Calculated properties

Calculations on cubic Be4FeSn in F-43m with r2SCAN yield an elastic stiffness coefficient c44 of 95.78 GPa, a ν (Hill average) of 0.222, a longitudinal wave velocity of the polycrystalline aggregate of 7.108 km/s, a vt (polycrystal) of 4.247 km/s and a Debye temperature ΘD from the average sound velocity of 651.6 K.
With PET-MAD-S 1.6 (machine-learned potential), we obtain for Sn3Ge6Si5 in R3m a ΔHf of 0.08 eV per atom.
Calculations on Cs2FeF6 in P-3m1 (spins alternating (10-11) planes) with PBEsol yield a largest atomic spin magnetic moment of 3.240 μ_B and an energy relative to the ferromagnetically initialized state of -44.99 meV per Fe atom.
With WC, we obtain for SrP in P63/mmc (started as wurtzite) a ΔHf of -0.53 eV per atom.
With PBEsol, we obtain for orthorhombic MnNi5Ga6 in Immm (remark: not the ground state) a near-Fermi-level density of states (DOS, window half-width ≈ 0.4 eV) of 0.553 states/eV per atom, a near-EF spin polarization of -3.22 % and a largest atomic spin magnetic moment of 1.777 μ_B.
Calculations on orthorhombic Mo2WPt6Cu3 in Cmmm (+1% biaxial strain parallel to (001)) with r2SCAN yield a distance from tungsten to the furthest atom in its first coordination sphere of 2.802 Å and an out-of-plane strain ε⊥ for the (001) orientation of -1.236 %.
With LDA, we obtain for orthorhombic lithium tetraselenophosphate in Pmn21 a hole conductivity effective mass (directional harmonic mean) of 1.118 m0.
Calculations on trigonal Fe9Al2Si in P-3m1 with r2SCAN yield a near-Fermi-level density of states (DOS, window half-width ≈ 0.4 eV) of 0.426 states/eV per atom, a near-EF spin polarization of -25.14 %, an isotropic shear modulus μ (Hill approximation) of 72.34 GPa, a Hill Young's modulus EH of 189.8 GPa, an elastic stiffness coefficient c11 of 316.4 GPa and an elastic stiffness coefficient c12 of 116.9 GPa.